* Cl1 H1 O1 Zn1 in No. 33: DFT (PBEsol) ρ 3.08 g/cm^3, energy relative to competing phases 43 meV per atom
* MgTiO2F2 in Cmmm: DFT (r2SCAN) ρ 3.67 g/cm^3, energy relative to competing phases 104 meV per atom, atomisation energy per atom 5.78 eV atom⁻¹
* As6 Hf1 Mo1 Ta4 in No. 187: DFT (r2SCAN) ρ 11.43 g/cm^3, atomisation energy per atom 5.71 eV atom⁻¹, D(EF) 0.341 per eV per atom
* ordered Cd0.4Zn0.6In0.2Ga0.8AsS in No. 6: DFT (r2SCAN) ρ 4.92 g/cm^3, energy relative to competing phases 29 meV per atom, atomisation energy per atom 3.12 eV atom⁻¹
* ordered Mg0.8Zn0.2Se in No. 160: r2SCAN+rVV10 ρ 3.66 g/cm^3, energy relative to competing phases 30 meV per atom, atomisation energy per atom 3.56 eV atom⁻¹
* Mn4Fe3 in P6/mmm: DFT (r2SCAN) ρ 6.99 g/cm^3, energy relative to competing phases 67 meV per atom, atomisation energy per atom 3.78 eV atom⁻¹, D(EF) 0.70 per eV per atom
* Cs2 O3 Zr1 in No. 63: r2SCAN+rVV10 ρ 5.27 g/cm^3, energy relative to competing phases -82 meV per atom, atomisation energy per atom 5.41 eV atom⁻¹ [experimental value: density = 5.2 g/cm³ (orthorhombic, theoretical (X-ray) density)]
* B1 H1 O2 in No. 9: DFT (r2SCAN) ρ 2.58 g/cm^3, atomisation energy per atom 5.51 eV atom⁻¹ [experimental value: B1 H1 O2 (phase not stated): density = 2.486 g/cm³]